When Sr11P10 (space group I4/mmm, no. 139) is calculated with r2SCAN+rVV10, the net spin moment is 0.01 Bohr magnetons per atom.
When Ni4Rh7Ir (space group P-1, no. 2) is calculated with DFT-r2SCAN, the net spin moment is 0.56 Bohr magnetons per atom.
We ran DFT-r2SCAN on Ag2AlSnS4 (space group I-4) and found that its net spin moment is 0.12 Bohr magnetons per atom.
When Ca2ScMn6Si6 (space group I4/mmm, no. 139) is calculated with DFT-r2SCAN, the net spin moment is 0.00 Bohr magnetons per atom.
When Sc3CoNi8 (space group R3m, no. 160) is calculated with DFT-r2SCAN, the net spin moment is 0.25 Bohr magnetons per atom.
When SrMnF4 (space group Cmcm) is calculated with r2SCAN+U, the net spin moment is 0.00 Bohr magnetons per atom.
When Sc12Co6Ru (space group Im-3, no. 204) is calculated with DFT-r2SCAN, the net spin moment is 0.06 Bohr magnetons per atom.
We ran r2SCAN+U on NaW7O17(PO4)2 (space group P1, no. 1) and found that its net spin moment is 0.01 Bohr magnetons per atom.
When ZnAuF6 (space group P21/c, no. 14) is calculated with DFT-r2SCAN, the net spin moment is 0.00 Bohr magnetons per atom.
We ran r2SCAN+U on CaW2O2(PO4)2 (space group Fddd, no. 70) and found that its net spin moment is 0.00 Bohr magnetons per atom.
When CeAgBr6 (space group P-1) is calculated with r2SCAN+rVV10, the net spin moment is 0.00 Bohr magnetons per atom.
We ran r2SCAN+U on MgV4O10 (space group Amm2) and found that its net spin moment is 0.00 Bohr magnetons per atom.